rhombohedral PaB₂C [R3̄m, rhombohedral] was studied in DFT-r2SCAN, where its density ρ equals 9.61 g/cm^3, its formation energy ΔE_cp relative to the most competing phases equals 63 meV/atom, its cohesive energy E_c equals 7.16 eV per atom and its total density of states (TDOS) at E_F equals 0.47 per eV per atom.
tetragonal La₂YO₃TeI [P4/nmm, tetragonal] was studied in DFT-r2SCAN, where its calculated bandgap energy equals 2.44 eV.
Within an optimally tuned hybrid with spin-orbit coupling, tetragonal HgF₂ (mercuric fluoride) [P4₂/mnm, tetragonal] is found to have a calculated bandgap energy of 4.19 eV.
orthorhombic Zr₃₆Cd₁₈N₁₉ [Amm2, orthorhombic] was studied in DFT-r2SCAN, where its heat of formation equals -1.10 eV per atom.
Within band alignment (HSE06, as a correction to r2SCAN+rVV10), the (11-1) surface of Ga(OH)2F [P-1] (against: InP) (remark: about 0.5 eV less on a face of like energy) is found to have a HSE06 valence band offset (hole barrier) from InP at the most stable surface of 4.56 eV.
HoZnPO [R-3m] was studied in DFT-r2SCAN, where its heat of formation equals -2.12 eV per atom.
A (0001)-oriented surface of rhombohedral BaHf₆N₉ [R3̄, rhombohedral] was studied in DFT-r2SCAN, where its WF equals 2.82 eV.
tetragonal KCa₂Au₄ [I4/mmm, tetragonal] was studied in DFT-r2SCAN, where its atomic volume equals 24.7 Å^3/atom.
Within DFT-r2SCAN, tetragonal Sc₁₂AlSe₁₆ [P4̄m2, tetragonal] is found to have a K_0 of 70 GPa.
Within DFT-r2SCAN, rhombohedral Ni₄Al₃Ge [R3, rhombohedral] is found to have a magnetization M of 0.00 μB/atom.
Within r2SCAN+D4, rhombohedral Zr₃P₂SeI [R3m, rhombohedral] is found to have an atomic volume of 22.8 Å^3/atom.
orthorhombic Cu₂₄Al₇Sn [Imm2, orthorhombic] was studied in DFT-r2SCAN, where its magnetization M equals 0.00 μB/atom.
Within a learned potential (on structures that it relaxed and DFT didn't), tetragonal PbNi₃O₄ [P4/nmm, tetragonal] (ion: O, by: vacancy, directions: 1) is found to have a MLIP migration energy for vacancy-mediated O diffusion along the most favorable pathway of 0.30 eV.
Al2WO6 [P321] was studied in DFT-r2SCAN, where its atomic volume equals 9.5 Å^3/atom.
Within DFT-r2SCAN, triclinic PdSc₁₅O₁₆(SeO₃)₈ [P1, triclinic] is found to have a density ρ of 3.97 g/cm^3, a formation energy ΔE_cp relative to the most competing phases of 14 meV/atom and a cohesive energy E_c of 5.71 eV per atom.
Within r2SCAN+rVV10, orthorhombic BaLuGaO₂S₂ [Pnma, orthorhombic] is found to have a heat of formation of -2.42 eV per atom.
Within a hydrogen-like model (on r2SCAN's band mass), Mg_Al in 2H-aluminum phosphide (remark: a hydrogen-like estimate) is found to have a dopant acceptor ionization energy E_A − E_V of 0.13 eV and a deepest defect level measured from the nearest band edge of 0.13 eV.
Within DFT-r2SCAN, triclinic Sn₂Ge₂O₇ [P1̄, triclinic] is found to have a magnetization M of 0.00 μB/atom.
monoclinic Tb₂NBr₃ [C2/m, monoclinic] was studied in r2SCAN+rVV10 (remark: 4f moments left out), where its magnetization M equals 0.00 μB/atom.
Within DFT-r2SCAN, PtGe3O8 [P-421m] is found to have a K_0 of 252 GPa.
monoclinic K₃Cu₃W₂S₇ [P2₁, monoclinic] was studied in DFT-r2SCAN, where its heat of formation equals -0.86 eV per atom.
Within DFT-r2SCAN, a (101̄1)-oriented surface of β-molybdenum diboride is found to have a surface energy σ of 2.86 J m⁻².
A (42̄2̄3)-oriented surface of rhombohedral Zr₂BeB₃ [R3̄, rhombohedral] was studied in DFT-r2SCAN, where its WF equals 4.01 eV.
Within DFT-r2SCAN, the (010) surface of Ba2CBi [Cc] (remark: on (010), N next to Ba, H to C) is found to have a NH₃ dissociated-state energy with the fragments next to each other (r2SCAN meta-GGA) of -0.37 eV.
A (101̄1)-oriented surface of trigonal BaCa₇Mn₁₅BeP₁₆ [P3m1, trigonal] was studied in DFT-r2SCAN, where its surface energy σ equals 0.68 J m⁻².
tetragonal KLiZnGeAs₄ [I4̄, tetragonal] was studied in r2SCAN+rVV10, where its density ρ equals 3.86 g/cm^3, its formation energy ΔE_cp relative to the most competing phases equals 53 meV/atom and its cohesive energy E_c equals 2.95 eV per atom.
Within r2SCAN+rVV10, ScSiS3 [R-3] is found to have a heat of formation of -1.41 eV per atom.
Within DFT-r2SCAN, cubic Pd₅In₈ [Pm3̄m, cubic] is found to have an atomic volume of 20.5 Å^3/atom.
orthorhombic IrPd₄In₅ [Cmmm, orthorhombic] was studied in DFT-r2SCAN, where its atomic volume equals 17.3 Å^3/atom.
monoclinic Li₃SiTe₃ [C2/m, monoclinic] was studied in r2SCAN+rVV10, where its atomic volume equals 25.9 Å^3/atom.
Within DFT-r2SCAN, trigonal Ni₃Ga₃Pb [P3̄m1, trigonal] is found to have a shear modulus of 33 GPa and an elastic modulus (E) of 85.2 GPa.
hexagonal WPN [P6₃mc, hexagonal] was studied in DFT-HSE06, where its atomic volume equals 12.2 Å^3/atom.